DFT results

r2SCAN+rVV10 predicts that Zr-site Mg (Mg_Zr) in 1T-zirconium ditelluride (1 out of 9) has a lattice parameter a of 3.994 Å, a lattice parameter c of 6.692 Å, a mean dopant–neighbour distance over the 6 closest atoms of 2.937 Å and a ΔV_atom/V_atom of -0.251 %.